Calculated properties

formula, system, functional, remark, ⁶⁷Zn quadrupole coupling constant (C_Q) [MHz]
amorphous InGaZnO4, "Zn atom (bonded to 4 O; 3.52 Å from the defect) at an O vacancy holding one H (charge -1; as H on metal; the missing O was bonded to 3 In and 1 Zn; nearest metals Zn at 1.7 Å, In at 2.0 Å, In at 2.3 Å, In at 2.3 Å and Zn at 3.0 Å)", LAK on r2SCAN geometries, "such values missed their lab check; a learned potential made the glass; it may ionize in a larger cell; metals trap two of the electrons, and in HSE06 such forms are almost never as stable as charge +1", 49.3